DFT results

CdI2-type SiS2 by an optimally tuned hybrid -> calculated energy band gap 2.60 eV
Ga4 Sb2 Sn1 Te1 (space group No. 121) by r2SCAN meta-GGA -> maximum directional lattice thermal conductivity at 300 K from the Boltzmann transport equation with r2SCAN 14.06 W/(m·K), relative increase in r²SCAN κ_lat at T = 300 K on removing phonon-isotope scattering 1.96 %
defect chalcopyrite HgIn2Te4 by HSE06 hybrid DFT -> calculated minimum direct energy gap 1.30 eV [measured: band gap 0.86 eV (defect chalcopyrite (uncertain), 298 K)]
C1 N2 Zn1 (space group No. 122) by phonons at Γ and the response to a field (r2SCAN+rVV10) -> low-frequency dielectric constant used as input to AMSET 6.8, effective phonon energy for polar optical scattering 43 meV